DFT results

A Zn atom (bonded to 3 O; to 4 O without the defect; 1.38 Å from the defect) at an O vacancy (charge 0; the missing O was bonded to 2 Ga and 1 Zn; nearest metals Zn at 1.4 Å, Ga at 1.6 Å, Ga at 2.6 Å, Ga at 3.2 Å and Zn at 3.5 Å) in InGaZnO<sub>4</sub> (amorphous, quench rate = 3 K/ps) was studied in HSE06 on r²SCAN geometries (remark: such values missed their lab check; a learned potential made the glass; the sign means little, as η is near 1), where its C_Q (e²qQ/h) of ⁶⁷Zn equals -9.5 MHz. Within LAK on r²SCAN geometries, a Zn atom (bonded to 4 O; 3.06 Å from the defect) (the higher in coupling of 2 such) at an O vacancy holding one H (charge -1; as H on metal; the missing O was bonded to 2 Ga and 1 Zn; nearest metals Ga at 1.4 Å, Zn at 1.5 Å, Ga at 2.1 Å, Zn at 3.1 Å and Ga at 3.3 Å) in amorphous Ga-Zn mixed oxide with a molar Ga-to-Zn ratio of 2:1 (remark: such values missed their lab check; a learned potential made the glass; metals trap two of the electrons, and in HSE06 such forms are almost never as stable as charge +1; the sign means little, as η is near 1) is found to have a C_Q (e²qQ/h) of ⁶⁷Zn of 26.0 MHz. A Zn atom (bonded to 4 O; 3.78 Å from the defect) at an O vacancy (charge +2; the missing O was bonded to 2 Ga and 2 Zn; nearest metals Zn at 2.4 Å, Ga at 2.4 Å, Zn at 2.5 Å, Ga at 3.0 Å and Zn at 3.1 Å) in amorphous In-Ga-Zn-O (In:Ga:Zn = 1:3:6) was studied in HSE06 on r²SCAN geometries (remark: such values missed their lab check; a learned potential made the glass), where its C_Q (e²qQ/h) of ⁶⁷Zn equals 26.6 MHz. Within r²SCAN, a Zn atom (bonded to 4 O; 2.03 Å from the defect) at an O vacancy (charge 0; the missing O was bonded to 1 In, 1 Ga and 1 Zn; nearest metals Ga at 1.4 Å, Zn at 2.0 Å, In at 2.0 Å, In at 3.3 Å and Zn at 3.4 Å) in amorphous In-Ga-Zn-O (In:Ga:Zn = 2:3:1) (remark: such values missed their lab check; a learned potential made the glass; the sign means little, as η is near 1) is found to have a C_Q (e²qQ/h) of ⁶⁷Zn of -17.7 MHz and a η<sub>Q</sub> of 0.90. Within HSE06 on r²SCAN geometries, a Zn atom (bonded to 3 O and 1 H; to 4 O without the defect; 1.83 Å from the defect) at an O vacancy holding two H (charge 0; as two H on metals; the missing O was bonded to 2 Ga and 2 Zn; nearest metals Ga at 1.9 Å, Zn at 2.3 Å, Zn at 2.7 Å, Zn at 3.0 Å and Ga at 3.0 Å) in amorphous Ga-Zn mixed oxide with a molar Ga-to-Zn ratio of 1:1 (remark: such values missed their lab check; a learned potential made the glass) is found to have a C_Q (e²qQ/h) of ⁶⁷Zn of 25.0 MHz. A Zn atom (bonded to 4 O at 1.92 to 2.00 Å) in amorphous In-Ga-Zn-O (In:Ga:Zn = 1:1:4) (melt-quench model no. 4, without defects) was studied in LAK on r²SCAN geometries (remark: such values missed their lab check; a learned potential made the glass), where its C_Q (e²qQ/h) of ⁶⁷Zn equals -14.4 MHz. Within r²SCAN, a Zn atom (neighbours O at 1.91, 1.96, 1.99 and 2.02 Å; nearest metal Zn at 3.07 Å; 2.67 Å from the defect) at interstitial H (charge +1; as a hydroxyl; nearest metals Zn at 2.5 Å, Zn at 2.7 Å, Zn at 2.8 Å, In at 2.9 Å and Ga at 3.6 Å) in amorphous In-Ga-Zn-O (In:Ga:Zn = 4:2:3) (remark: such values missed their lab check; a learned potential made the glass) is found to have a C_Q (e²qQ/h) of ⁶⁷Zn of 27.3 MHz and a η<sub>Q</sub> of 0.29. Within HSE06 on r²SCAN geometries, a Zn atom (bonded to 4 O at 1.87 to 2.02 Å) in amorphous In-Ga-Zn oxide (In:Ga:Zn = 3:1:2) (defect-free, quenched sample 2) (remark: such values missed their lab check; a learned potential made the glass) is found to have a C_Q (e²qQ/h) of ⁶⁷Zn of -31.6 MHz. Within LAK on r²SCAN geometries, a Zn atom (bonded to 5 O; 3.98 Å from the defect) at an O vacancy holding one H (charge +1; as H on metal; the missing O was bonded to 1 In and 4 Zn; nearest metals Zn at 1.8 Å, Zn at 2.2 Å, In at 2.2 Å, Zn at 2.6 Å and Zn at 2.7 Å) in amorphous In-Zn mixed oxide with a molar In-to-Zn ratio of 1:5 (remark: such values missed their lab check; a learned potential made the glass) is found to have a C_Q (e²qQ/h) of ⁶⁷Zn of 11.8 MHz. Within LAK on r²SCAN geometries, a Zn atom (bonded to 4 O; 3.80 Å from the defect) at an O vacancy holding one H (charge +1; as H on metal; the missing O was bonded to 3 In; nearest metals In at 2.0 Å, In at 2.1 Å, In at 2.8 Å, In at 3.3 Å and In at 3.7 Å) in amorphous In-Zn oxide (In:Zn = 2:1) (remark: such values missed their lab check; a learned potential made the glass) is found to have a C_Q (e²qQ/h) of ⁶⁷Zn of 20.2 MHz. A Zn atom (bonded to 4 O; 3.31 Å from the defect) at an O vacancy holding one H (charge -1; as H on metal; the missing O was bonded to 1 In, 1 Ga and 2 Zn; nearest metals In at 1.7 Å, In at 2.1 Å, Zn at 2.2 Å, Ga at 2.7 Å and Zn at 3.2 Å) in amorphous In-Ga-Zn-O (In:Ga:Zn = 1:1:2) was studied in LAK on r²SCAN geometries (remark: such values missed their lab check; a learned potential made the glass; metals trap two of the electrons, and in HSE06 such forms are almost never as stable as charge +1; includes a lasting rearrangement of the glass), where its C_Q (e²qQ/h) of ⁶⁷Zn equals 18.0 MHz. Within r²SCAN, a Zn atom (bonded to 4 O; 2.81 Å from the defect) at an O vacancy (charge 0; the missing O was bonded to 4 Zn; nearest metals Zn at 1.5 Å, Zn at 1.7 Å, Zn at 2.0 Å, Zn at 2.1 Å and Zn at 2.8 Å) in amorphous Ga-Zn oxide (Ga:Zn = 1:5) (remark: such values missed their lab check; a learned potential made the glass) is found to have a C_Q (e²qQ/h) of ⁶⁷Zn of -16.4 MHz and a η<sub>Q</sub> of 0.76. A Zn atom (bonded to 4 O; 3.97 Å from the defect) at interstitial H (charge -1; as H on metal; nearest metals In at 1.9 Å, In at 2.0 Å, In at 2.7 Å, Zn at 2.9 Å and In at 3.2 Å) in amorphous In-Ga-Zn-O (In:Ga:Zn = 3:1:1) was studied in HSE06 on r²SCAN geometries (remark: such values missed their lab check; a learned potential made the glass; usually not the lowest form at this charge; includes a lasting rearrangement of the glass), where its C_Q (e²qQ/h) of ⁶⁷Zn equals 18.5 MHz. A Zn atom (bonded to 5 O; 3.94 Å from the defect) at an O vacancy holding one H (charge -1; as H on metal; the missing O was bonded to 1 In and 2 Ga; nearest metals Ga at 1.8 Å, Ga at 2.0 Å, Ga at 2.8 Å, In at 3.0 Å and Zn at 3.3 Å) in amorphous In-Ga-Zn oxide (In:Ga:Zn = 1:3:2) was studied in r²SCAN (remark: such values missed their lab check; a learned potential made the glass; metals trap two of the electrons, and in HSE06 such forms are almost never as stable as charge +1; includes a lasting rearrangement of the glass), where its C_Q (e²qQ/h) of ⁶⁷Zn equals -13.7 MHz and its η<sub>Q</sub> equals 0.47. Within LAK on r²SCAN geometries, a Zn atom (bonded to 4 O; 3.74 Å from the defect) at an O vacancy holding one H (charge +1; as H on metal; the missing O was bonded to 1 In, 1 Ga and 1 Zn; nearest metals Ga at 1.8 Å, Zn at 2.0 Å, In at 2.5 Å, Zn at 3.3 Å and In at 3.8 Å) in amorphous In-Ga-Zn oxide (In:Ga:Zn = 5:1:6) (remark: such values missed their lab check; a learned potential made the glass) is found to have a C_Q (e²qQ/h) of ⁶⁷Zn of 39.0 MHz. A Zn atom (bonded to 3 O at 1.90 to 2.00 Å) in amorphous In-Ga-Zn oxide (In:Ga:Zn = 2:2:1) (defect-free, quenched sample 7) was studied in HSE06 on r²SCAN geometries (remark: such values missed their lab check; a learned potential made the glass), where its C_Q (e²qQ/h) of ⁶⁷Zn equals 39.9 MHz.